First-principles data

[PBEsol] Mo(110) with 0.5 ML O in threefold hollows, (2×1), band of the symmetric Mo-S stretch of SH bonded to three Mo (one mode per cell) at the reacting site after the step H2S → SH* + H* (H2S dissociates at a bond to H), supercell cross-section 1.1 nm² (remark: such values missed their lab check in r2SCAN+rVV10; the product may have lower forms): harmonic wavenumber = 309 cm-1
[PBE0-D3(BJ)//ωB97X-D3(BJ)] reactant complex of the gas-phase protolysis Ru(acac)2(CO)2 + N2H4 → Ru(NH2NH)(acac)(CO)2 + Hacac, singlet; Hacac: acetylacetone (enol), acac: acetylacetonate (remark: not checked against measurements): enthalpy at 298 K relative to the separated reactants = -32.9 kJ/mol
[DD-PBE0 on HSE06 geometries] beta-gallium sesquioxide [C2/m], nearest-neighbor Be(Ga)–In(Ga) pair, charge +1, spin 1, on the Ga site with 4 O at a mean 1.84 Å and the Ga site with 6 O at a mean 2.00 Å, about C1 symmetry, nucleus: Ga with 4 O at 1.82 to 1.93 Å, 3.2 Å from the atom with the most spin (remark: the isotropic part lacks core polarization): isotropic ⁶⁹Ga hyperfine coupling a = -31.8 MHz, axial ⁶⁹Ga hyperfine coupling b (A∥ = a + 2b) = 0.58 MHz
[r²SCAN on HSE06 geometries] zircon-type hafnium(IV) silicate, nearest-neighbor N(O)–N(O) pair, charge +1, spin 1/2, about C1 symmetry, nucleus: Si with 3 O at 1.62 Å and 1 N at 1.76 Å, 2.56 Å from the atom with the most spin (remark: a lower, rearranged state exists): net spin on the atom (in its Voronoi cell) = 0.026 electrons